At the r2SCAN meta-GGA level, a (010)-oriented film of CaInBr3 (about 14 Å thick, with Li for the outermost In) shows an electron affinity of 2.73 eV.
At the DFT (PBEsol) level, the (11-20) surface of Zr2B [R3m] (6.3 Å film) (remark: doubtful: the cells may differ in a second way, such as a distortion that only some of them made, so their differences needn't come from the stated change) shows an electronic density of states near the Fermi level (within about 0.2 eV) of 0.992 states/eV per atom.
At the DFT (PBEsol) level, a neutral cadmium vacancy defect (VCd) in ordered Cd0.25Hg0.25Zn0.5Te [No. 38] (32-atom cell, from the pure elements) (remark: doubtful) shows an E_f of 2.17 eV.
According to HSEsol, TiGa2 (001) [No. 141] (18.1 Å film) has a theoretical band gap of 0.00 eV.
According to r2SCAN meta-GGA, ZrIn2Al [No. 139] has an enthalpy of formation of -0.35 eV/atom.
At the DFT (PBEsol) level, B substituting for Si (site 6 of 11) in SnSi11 [Pm] (1 in 22) shows a theoretical E_LUMO − E_HOMO of 0.000 eV.
According to r2SCAN meta-GGA, the (101) surface of MnAu4Ag [P4/mmm] (6.3 Å film) (remark: not the ground state) has a specific surface energy of 1.25 J/m^2.
According to PET-MAD-S 1.6+D3(BJ) (machine-learned potential), a neutral Se interstitial in SnSSe [P63mc] (24-atom cell, from the pure elements) has an E_f of 1.50 eV.
According to SOGGA, Y3Zn2Ga (11-20) [No. 164] (10.0 Å film) has a workfunction of 3.54 eV.
At the DFT-LDA level, NaCNS (010) [No. 62] (10.0 Å film) shows an ionization potential (IP) of 5.79 eV.
At the HSE06 hybrid DFT level, ordered NaCl0.8Br0.2 (010) [No. 12] (6.0 Å film) shows a theoretical direct band gap of 4.990 eV.
At the HISS level, AgZn2AlSe4 (100) [No. 121] (11.5 Å film) shows a theoretical direct band gap of 2.490 eV.